Computed values

| compound | method | remark | log₁₀[k_∞(100 °C)/(cm³ molec⁻¹ s⁻¹)] | log₁₀[k_∞(200 °C)/(cm³ molec⁻¹ s⁻¹)] | log₁₀[k_∞(300 °C)/(cm³ molec⁻¹ s⁻¹)] | log₁₀[k_∞(400 °C)/(cm³ molec⁻¹ s⁻¹)] |
|---|---|---|---|---|---|---|
| gas-phase protolytic ligand exchange between SnCl4 and HN(CH3)2 forming Sn(N(CH3)2)Cl3 and HCl | transition-state theory with Eckart tunneling on ωB97M-V//ωB97X-D3(BJ) | this method missed its lab check on rates | -19.8 | -18.6 | -17.9 | -17.4 |